DFT results

Formula & Symmetry & Case & Theory & Remark & Result \\
\hline
isolated Ni atom dissolved in a-SiOₓ of composition x = 1.5 & - & q = -1, ensemble mean over amorphous models, lowest-energy site in each & DFT-r2SCAN & the glass is a bond-switching model & total spin moment M$_{tot}$ 1 Bohr magnetons \\
the reaction Rh(cod)Cp(g) + 5/4 CH3OH(g) → Rh(s) + 13/8 cod(g) + 5/4 HCHO(g) & - & cod: 1,5-cyclooctadiene & optB88-vdW//rev-vdW-DF2 & this method missed its lab check, putting depositions too far uphill & E$_{elec}$(products) − E$_{elec}$(reactants) 0.67 eV; free energy change of the reaction at 200 °C, 1 bar of each gas 0.07 eV; free energy change of the reaction at 300 °C, 1 bar of each gas -0.04 eV; free energy change of the reaction at 400 °C, 1 bar of each gas -0.15 eV \\
H interstitial in the interfacial region of Al$_2$O$_3$ on In-terminated (001) InAs & - & 0.1 Å into the amorphous Al2O3 from interface 2, the lower cation-terminated (001) face of InAs against Al2O3, bonded to 1 O at charge +1, bonded to 1 O at charge -1, Fermi level at the VBM of InAs, against H2 molecules & DFT-HSE06 & one site in one model; includes a wider rearrangement of the stack; an unsure charge correction; not checked against measurements & defect formation energy E$_f$ for q = +1 -1.49 eV \\
amorphous In-Ga-Zn oxide (In:Ga:Zn = 1:1:4) & - & O atom (bonded to 1 In and 3 Zn; 3.51 Å from the defect) at an O vacancy (charge +2; the missing O was bonded to 4 Zn; nearest metals Zn at 1.9 Å, Zn at 2.0 Å, Zn at 2.2 Å, Zn at 2.5 Å and Zn at 3.4 Å) & HSE06 on r2SCAN geometries & such values missed their lab check; a learned potential made the glass; includes a lasting rearrangement of the glass & electric quadrupole coupling constant C_Q of the O-17 nucleus 2.30 MHz \\
one O atom on free-standing monolayer 1H-MoS2 with one S vacancy in the upper face & - & at the transition state for passing through & rev-vdW-DF2 on r2SCAN+rVV10 geometries & bonds of the sheet break open; the guest pulls one of the sheet's atoms from its place & net spin magnetic moment μ$_s$ 2 Bohr magnetons \\
perovskite BaZrO3 with 2 Y for Ba and 1 Ba vacancy in 8 formula units & - & lowest arrangement found, stress-free, space group Pmm2 & r2SCAN+rVV10 & not checked against measurements & normalised weight w_O at the valence band edge 0.96; fractional contribution of zirconium to the conduction band edge 0.83; fractional contribution of oxygen to the conduction band edge 0.10; fractional contribution of barium to the conduction band edge 0.05 \\
lone Pb adatom on a suspended 1H-MoS$_2$ sheet, one layer thick, with a 21.8° tilt boundary of pentagons and heptagons with Mo-Mo bonds & - & at the energy maximum along the penetration reaction coordinate & r2SCAN+rVV10 & the spin state depends on the k-mesh & Hirshfeld magnetic moment of Pb 0.02 Bohr magnetons; total spin moment M$_{tot}$ 2 Bohr magnetons \\
cubic Si (elemental silicon) & Fd$\bar{3}$m & vacancy-type Frank partial with interstitial H at its core,, Burgers vector 1/3⟨111⟩, line along ⟨110⟩, fault plane (111), core structure: 5/7 ring, with every atom fourfold, one defect per 15.4 Å of line & DFT-r2SCAN & this method missed its lab check & defect–dislocation interaction energy at E$_F$ = E$_g$/2 above the VBM, attraction counted as positive, charge 0 at the core and +1 in bulk 0.82 eV; dislocation binding energy of the defect with charge +1, positive if attractive 0.73 eV; dislocation binding energy of the defect with charge 0, positive if attractive 1.04 eV; dislocation binding energy of the defect with charge -1, positive if attractive 1.09 eV \\